Calculated properties

Q: What does mBEEF give for an iodine-on-selenium substitution (I_Se) in MgAgSe2O6 in C2/m, #12 (1-in-6 replacement)?
A: The density of states within about 0.4 eV of the Fermi energy is 0.210 states/eV per atom.